Calculated properties

Formula & Symmetry & System & Functional & Remark & Result \\
\hline
IrAl & Pm-3m & Re migration by the vacancy mechanism, on Al's site, paired with a vacancy of Al & PBEsol on r2SCAN geometries & the same calculation in r2SCAN missed its lab check; an upper bound & activation energy of diffusion at a fixed vacancy concentration 2.46 eV \\
amorphous indium gallium zinc oxide (In:Ga:Zn = 3:1:1 in atomic ratio) with interstitial oxygen & - & - & HSE06 & a learned potential made the glass; not checked against measurements, and a related check on crystals missed & standard deviation over sites of the transition level (0/-2) 0.21 eV; standard deviation over sites of the transition level above valence band (0/-2) 0.18 eV \\
amorphous phase of In-Ga-Zn-O with 1:1:4 cation stoichiometry & - & Zn atom (with a share of the trapped electrons; neighbours O at 1.95, 2.00 and 2.09 Å; nearest metal Zn at 2.59 Å; 4.69 Å from the defect) at interstitial H (charge -1; as a hydroxyl; nearest metals Zn at 2.3 Å, Zn at 2.5 Å, Zn at 2.5 Å, Zn at 2.6 Å and Ga at 2.9 Å) & HSE06 on r2SCAN geometries & such values missed their lab check; a learned potential made the glass; it may ionize in a larger cell; metals trap two of the electrons, and in HSE06 such forms are almost never as stable as charge +1; includes a lasting rearrangement of the glass & quadrupole coupling C_Q of ⁶⁷Zn 21.0 MHz; field-gradient asymmetry η 0.73 \\
CF2 adsorbed on bare InAs(110) & - & coverage 0.64 per nm², intact & r2SCAN+rVV10 & a bond of the surface opens & shortest bond from adsorbate C to surface In 2.20 Å; shortest bond from adsorbate C to surface As 2.04 Å; largest change in C-F bond length on adsorption 0.096 Å \\
the reactant complex of the gas-phase protolysis Sn(NH2)3Cl + NH3 → Sn(NH2)4 + HCl & - & singlet & ωB97X-D3(BJ) & - & Sn-Cl distance (bond that the reaction breaks) 2.37 Å; Sn-Cl Mayer bond order (bond that the reaction breaks) 0.86; H-N distance (bond that the reaction breaks) 1.01 Å; H-N Mayer bond order (bond that the reaction breaks) 0.98; Sn-N distance (bond that the reaction forms) 2.49 Å; Sn-N Mayer bond order (bond that the reaction forms) 0.29 \\
bare Cu(100) & - & surface Cu atom (bonded to 8 Cu, and to O of the adsorbate; 0.1 Å above the adsorbate-free surface's top heavy atom) beside the adsorbed product of the step CoCp(CO)2 → Co(C5H5)(CO)* + CO*, coverage 0.99 per nm² & PBEsol ΔSCF on r2SCAN+rVV10 geometries & its lab check passed, but had no case like this; the product may have lower forms & core-level Cu 2p3/2 binding energy (from the Fermi level, calibrated to one measured line) 932.42 eV; core-level Cu 2p3/2 binding-energy shift (relative to the substrate's own line) -0.39 eV \\
amorphous oxide of Ga and Zn in the atomic ratio 1:2 & - & Ga atom (bonded to 4 O; 3.94 Å from the defect) at interstitial H (charge -1; as H on metal; nearest metals Zn at 1.7 Å, Zn at 1.8 Å, Zn at 2.7 Å, Zn at 3.0 Å and Zn at 3.3 Å) & LAK on r2SCAN geometries & such values missed their lab check; a learned potential made the glass; usually not the lowest form at this charge; includes a lasting rearrangement of the glass & quadrupole coupling C_Q of ⁷¹Ga -18.9 MHz \\
a-SiO$_2$ surface at a coverage of 4.1 OH/nm² & - & band of the bend of CH bonded to two C and Ru (mixed with the C-C stretch of CH bonded to two C and Ru; the 2nd highest in wavenumber of 3 such; 3 modes per cell) at the reacting site before the step O-H* + O-Ru(EtCp)* → (O)2Ru* + EtCpH (earlier: Ru(EtCp)(dmpd) binds at O-H and loses dmpd as Hdmpd; dmpd = 2,4-dimethylpentadienyl), cell area 1.5 nm² & r2SCAN+rVV10 & one small patch, and a learned potential made the glass & share of the named motion in the band 52 % \\